When a Ti adatom on Ru(10-10) is calculated with GGA-PBEsol, the nearest-neighbor Ru distance at the saddle point of the minimum-barrier hop is 2.21 angstrom, the height above the topmost atom of the clean surface at the saddle point of the lowest-barrier hop is 1.39 angstrom, the Bader charge at the transition state of the lowest-barrier hop is 1.08 e and the absolute Hirshfeld spin moment of the adatom at the saddle point of the easiest hop is 0.00 μ_B.